Calculated properties

Ba3Sc2NbO9 [P-3m1], neutral Nb-on-Sc antisite, 30-atom cell, from the pure elements / BEEF-vdW (remark: doubtful: it includes the strain energy of another functional's geometry) / defect formation enthalpy ΔHf -2.8 eV
tetragonal Cu2Rh4Sc2B [I4/mmm, No. 139], Sc_Rh (q = 0) defect, 36-atom cell, from the pure elements / PET-OMat-S (machine-learned potential) / defect formation enthalpy ΔHf 1.1 eV
HfTaTi2Se8 [Cm], neutral Se interstitial, 36-atom cell, from the pure elements / r2SCAN+D3(BJ) / defect formation enthalpy ΔHf 2.2 eV
triclinic ordered Cd0.125Zn0.875Se0.125Te0.875 [P1, No. 1], V_Zn (q = 0) defect (site 1 of 7), 32-atom cell, from the pure elements / DFT (r2SCAN) / defect formation enthalpy ΔHf 2.6 eV
monoclinic SnTiHfS6 [Cm, No. 8], F_i (q = 0) defect, 27-atom cell, from the pure elements / PET-MAD-S 1.6+D3(BJ) (machine-learned potential) / defect formation enthalpy ΔHf -2.0 eV
Ge2C [P21], neutral Ge vacancy (next to 4 Ge), 24-atom cell, Ge-rich / PET-MAD-S 1.6 (machine-learned potential) / defect formation enthalpy ΔHf 0.5 eV
orthorhombic WNb2TaP4 [Pmm2, No. 25], N_i (q = 0) defect, 32-atom cell, from the pure elements / r2SCAN+SOC (remark: doubtful: it includes the strain energy of another functional's geometry) / defect formation enthalpy ΔHf 1.7 eV
hexagonal V3Ta4 [P6/mmm, No. 191], v_Ta (q = 0) defect (14-fold site), 28-atom cell, V-rich / PET-OMAD-S (machine-learned potential) / defect formation enthalpy ΔHf 2.8 eV
RhPdCu6 [P4/mmm], neutral Pd vacancy, 32-atom cell, from the pure elements / MACE-MPA-0 (machine-learned potential) / defect formation enthalpy ΔHf 1.7 eV
tetragonal SnCd3Te4 [I-42m, No. 121], V_Sn (q = 0) defect, 32-atom cell, from the pure elements / DFT (r2SCAN) (remark: doubtful) / defect formation enthalpy ΔHf 0.0 eV
tetragonal Ga7PdY2 [P-4m2, No. 115], V_Ga (q = 0) defect (site 5 of 5), 30-atom cell, from the pure elements / DFT (r2SCAN) (remark: doubtful: a label or description may not fit the structure that was computed) / defect formation enthalpy ΔHf 0.0 eV
tetragonal ScSrSb [P4/nmm, No. 129], Sr_i (q = 0) defect, 24-atom cell, from the pure elements / r2SCAN+rVV10 (remark: doubtful: it includes the strain energy of another functional's geometry) / defect formation enthalpy ΔHf 3.2 eV
tetragonal Ag3Pd4Te [I4/mmm, No. 139], V_Ag (q = 0) defect (14-fold site), 32-atom cell, from the pure elements / r2SCAN+SOC / defect formation enthalpy ΔHf 1.1 eV
Ga2TeSe [P-1], neutral Te vacancy (site 2 of 2), 32-atom cell, from the pure elements / DFT-LDA (remark: doubtful: it includes the strain energy of another functional's geometry) / defect formation enthalpy ΔHf 2.8 eV
BaPbCl4 [P4/mmm], neutral Pb vacancy, 24-atom cell, from the pure elements / PET-OMat-S (machine-learned potential) / defect formation enthalpy ΔHf 5.6 eV
Sr6Sn2O [P21/c], neutral Sr vacancy (site 2 of 3), 36-atom cell, from the pure elements / PBEsol+D3 (remark: doubtful: it includes the strain energy of another functional's geometry) / defect formation enthalpy ΔHf 1.4 eV
tetragonal Al2Cu5Ni [P4/mmm, No. 123], Ni_Cu (q = 0) defect (next to 4 Al, 6 Cu and 2 Ni), 32-atom cell, from the pure elements / MS0 (remark: doubtful: it includes the strain energy of another functional's geometry) / defect formation enthalpy ΔHf -0.1 eV
monoclinic NiPt5GeSi2 [C2, No. 5], Pt_Ge (q = 0) defect, 36-atom cell, from the pure elements / MACE-MPA-0 (machine-learned potential) / defect formation enthalpy ΔHf 2.3 eV
cubic Sn2Pd3S2 [I213, No. 199], Sn_i (q = 0) defect, 28-atom cell, from the pure elements / hybrid DFT (HSE06) (remark: doubtful: it includes the strain energy of another functional's geometry) / defect formation enthalpy ΔHf 1.8 eV
Sc4Sb3Se [Cmmm], neutral Sc interstitial, 32-atom cell, from the pure elements / hybrid DFT (HSE06) (remark: doubtful: it includes the strain energy of another functional's geometry) / defect formation enthalpy ΔHf 3.0 eV
cubic Sn12SrNa10 [I-43m, No. 217], Na_Sn (q = 0) defect, 46-atom cell, from the pure elements / hybrid DFT (HSE06) (remark: doubtful: it includes the strain energy of another functional's geometry) / defect formation enthalpy ΔHf 1.0 eV
cubic Gd2SrO4 [Fd-3m, No. 227], V_O (q = 0) defect, 28-atom cell, from the pure elements / hybrid DFT (HSE06) (remark: doubtful: it includes the strain energy of another functional's geometry) / defect formation enthalpy ΔHf 6.5 eV
Be2Zn4SeTe5 [Cm], neutral Zn vacancy (site 3 of 4), 36-atom cell, from the pure elements / DFT (PBEsol) / defect formation enthalpy ΔHf 1.8 eV
tetragonal IrV2Ti [P42/mmc, No. 131], neutral vanadium antisite on the Ir site, 32-atom cell, from the pure elements / hybrid DFT (HSE06) (remark: doubtful: it includes the strain energy of another functional's geometry) / defect formation enthalpy ΔHf 2.9 eV